DFT results

[r2SCAN on r2SCAN+rVV10 geometries] (101)-oriented α-cristobalite SiO₂ with a single-silanol surface concentration of 4.9 × 10¹⁴ cm⁻², C atom (in C3H10NOSi; bonded to 3 H and Si) of the adsorbed product of the step O-SiMe2(NMe2)* + H2O → O-SiMe(NMe2)(OH)* + CH4 (earlier: SiMe2(NMe2)2 binds at O-H and loses NMe2 as HNMe2), 0.61 nm⁻² coverage (remark: the product may have lower forms): C Bader charge (ground state) = -0.77 e, Q_Bader of C (final state, incl. core-hole charge) = -1.40 e, number of electrons gained by the adsorbate on core-hole formation from Bader analysis, which overestimates the charge transfer = 0.08